With r2SCAN+rVV10, we obtain for an α-In<sub>2</sub>Se<sub>3</sub>-type In<sub>2</sub>S<sub>3</sub> monolayer (at +4% biaxial strain, relaxed from a polar start, fourfold metal below and sixfold above) (remark: not checked against measurements) a shortest In-S distance (In with 4 neighbors) of 2.39 Å, a longest In-S distance (In with 4 neighbors) of 2.55 Å, a shortest In-S distance (In with 6 neighbors) of 2.58 Å and a longest In-S distance (In with 6 neighbors) of 2.81 Å.